Rh(PF3)4(ads) → Rh(PF3)3(ads) + PF3(ads) on Rh(111)
functional: rev-vdW-DF2
Rh-P distance in the transition state (breaking bond): 2.72 Å
magnitude of the transition state's imaginary frequency (rigid slab): 98 cm-1
net Bader charge on the adsorbate in the transition state: -0.37 e
zero-point correction to the forward barrier: -0.01 eV

RhH(PF3)4* → RhH(PF3)3* + PF3* step on Si-terminated RhSi(011), MnP prototype, with b < a < c
functional: rev-vdW-DF2
Rh-P distance in the transition state (breaking bond): 2.61 Å
magnitude of the transition state's imaginary frequency (rigid slab): 88 cm-1
net Bader charge on the adsorbate in the transition state: 0.03 e
zero-point correction to the forward barrier: 0.02 eV